Calculated properties

Crystal & Symmetry & Theory & Result \\
\hline
SrNiCuGe & R3m, No. 160 & DFT (r2SCAN) & reflectivity at 450 nm 37 %; reflectivity at 550 nm 44 %; reflectivity at 633 nm 59 %; reflectivity at 650 nm 59 % \\
Sr$_{4}$PtAu$_{3}$ & Pmm2, No. 25 & DFT (r2SCAN) & C$_{44}$ 24.7 GPa; C$_{55}$ 19.6 GPa; C$_{66}$ 27.1 GPa \\